* D022 TiAl3, point defect In_{Ti}, on 1 of 16 sublattice sites: PET-OMat-S (machine-learned potential) energy of substitution 2.79 eV
* orthorhombic La2CuO4 [Cmce, orthorhombic], point defect Bi_{Cu}, on 1 of 4 sublattice sites: r2SCAN+SOC (remark: doubtful: it includes the strain energy of another functional's geometry) energy of substitution 2.70 eV